P21/c MoO2(010) on R-3m B6O(0001) by r2SCAN+rVV10 => shortest nearest-neighbour distance across the interface 1.39 Å, interface dipole (ID) 1.36 eV
P63/mmc V2AlC(0001) on Fm-3m BaO(100) by r2SCAN+rVV10 => shortest nearest-neighbour distance across the interface 1.74 Å, interface dipole (ID) 3.41 eV
P213 CoSi(100) on P-3m1 SrZn2As2(0001) by r2SCAN+rVV10 => shortest nearest-neighbour distance across the interface 2.38 Å, interface dipole (ID) 0.35 eV
TiSi2 (021) (Cmcm) on a GaP (110) substrate by r2SCAN+rVV10 => shortest nearest-neighbour distance across the interface 2.22 Å, interface dipole (ID) 0.33 eV
Nb4O5 (101) on a Li3P (10-11) substrate by r2SCAN+rVV10 => shortest nearest-neighbour distance across the interface 1.74 Å, interface dipole (ID) 1.51 eV
TaC (100) on a RbErS2 (10-11) substrate by r2SCAN+rVV10 => shortest nearest-neighbour distance across the interface 2.76 Å, interface dipole (ID) 1.81 eV
Ti2GaN (0001) on a Cu2O (111) substrate by r2SCAN+rVV10 => shortest nearest-neighbour distance across the interface 1.96 Å, interface dipole (ID) 0.41 eV
Mo2B (001) on a ZnIn2Se4 (100) substrate by r2SCAN+rVV10 => shortest nearest-neighbour distance across the interface 2.59 Å, interface dipole (ID) -0.67 eV
P4/nmm PrOI(001) on P-43m Cu3TaSe4(100) by r2SCAN+rVV10 => shortest nearest-neighbour distance across the interface 2.65 Å
LaCu2 (10-11) on a KLaTe2 (0001) substrate by r2SCAN+rVV10 => shortest nearest-neighbour distance across the interface 2.90 Å, interface dipole (ID) 2.40 eV
PtSe2 (0001) on a ZnSe (110) substrate by r2SCAN+rVV10 => shortest nearest-neighbour distance across the interface 3.29 Å, interface dipole (ID) 0.10 eV
Ti3Al (0001) on a Sb2Te2Se (0001) substrate by r2SCAN+rVV10 => shortest nearest-neighbour distance across the interface 2.66 Å, interface dipole (ID) 0.24 eV